DFT results

Ba2Bi2O2Se3 (C2/m), S substituting for Se (6-fold site), 1 in 9 by DFT (PBE) (remark: doubtful: it includes the strain energy of another functional's geometry) => substitution energy 0.04 eV
CaCu<sub>2</sub>O<sub>3</sub> (Pmmn, #59), Li<sub>Cu</sub>, substituted fraction x = 1/8 by DFT (PBE) => substitution energy -2.12 eV
orthorhombic Ca2Si (Pnma), Na substituting for Ca (4-fold site), 1 in 16 by MACE-MPA-0 (machine-learned potential) => substitution energy 0.89 eV
antiperovskite Sr3SnO (Pm-3m), Bi substituting for Sn, 1 in 7 by AM05 (remark: doubtful: it includes the strain energy of another functional's geometry) => substitution energy -0.14 eV
AsGaInSb (R3m, #160), Sn<sub>In</sub>, substituted fraction x = 1/7 by DFT (PBE) (remark: doubtful) => substitution energy 0.32 eV
In<sub>7</sub>Te<sub>10</sub> (R32, #155), I<sub>Te</sub> (site 2 of 5), substituted fraction x = 1/20 by r2SCAN meta-GGA => substitution energy 0.35 eV
GaIn<sub>5</sub>S<sub>6</sub>, Ge<sub>In</sub> (site 2 of 3) in a sheet, substituted fraction x = 1/15 by DFT (PBEsol) (remark: doubtful) => substitution energy 1.51 eV
HgZnSSe (Pmm2), P substituting for Se, 1 in 8 by WC (remark: doubtful: it includes the strain energy of another functional's geometry) => substitution energy 1.21 eV
Al<sub>6</sub>MoTi (C2/m, #12), vanadium substituting for Mo, substituted fraction x = 1/6 by DFT (PBE) (remark: doubtful: it includes the strain energy of another functional's geometry) => substitution energy 0.08 eV
GeN<sub>8</sub>Si<sub>4</sub>Sn (Pm, #6), S<sub>N</sub> (site 3 of 8), substituted fraction x = 1/16 by SevenNet-l3i5 (machine-learned potential) => substitution energy 2.43 eV
Ge2PBr, I substituting for Br in a sheet, 1 in 8 by r2SCAN meta-GGA (remark: doubtful: it includes the strain energy of another functional's geometry) => substitution energy 0.41 eV
delta-WN (P-6m2), O substituting for N, 1 in 18 by DFT-LDA (remark: doubtful: it includes the strain energy of another functional's geometry) => substitution energy 0.00 eV